Calculated properties

| formula | space group | system | functional | calculated energy band gap [eV] |
|---|---|---|---|---|
| Mo$_{8}$N$_{5}$ | P$\bar{4}$m2 | with the lattice vectors of Ti$_{8}$N$_{5}$ | DFT (PBEsol) | 0.00 |